DFT results

## the transition state for diffusion of N into the Al-terminated NiAl(100) surface, the most weakly bound atom of an adsorbed layer of 4.5 N atoms/nm² (3 per cell), with the others left on the surface, between its most stable site on the surface and that up to 2.15 Å deep
rev-vdW-DF2 results
N vibrational frequency (lower of two transverse modes, frozen lattice): 470 1/cm
upper transverse-mode frequency of nitrogen in the rigid-lattice approximation: 644 1/cm

## subsurface nitrogen occupying an interstitial position in Si-terminated tetragonal WSi₂(112), adsorbate density 4.8 N nm⁻² (4/cell), lowest-energy position of the weakest-bound atom for depths from 2.15 to 4.3 Å, remaining adsorbates on the surface
rev-vdW-DF2 results
N vibrational frequency (lowest of three modes, frozen lattice): 503 1/cm
N vibrational frequency (second highest of three modes, frozen lattice): 605 1/cm
highest of the three vibrational frequencies of N (host atoms fixed): 724 1/cm